Q: What does GFN1-xTB (tight binding) give for trigonal SnSi5C6 (P3m1, No. 156)?
A: The electron effective mass m* is 0.83 mₑ.

Task: estimate the rev-vdW-DF2 result for triclinic SrAg2SiS3Se (P1, No. 1).
Answer: electron effective mass m* 0.23 mₑ

Q: What does GGA-PBEsol give for Mg2FeH6 (Fm-3m)?
A: The electron effective mass m* is 0.86 mₑ.

Task: estimate the MN15-L result for GaAlPSb (R3m).
Answer: electron effective mass m* 0.35 mₑ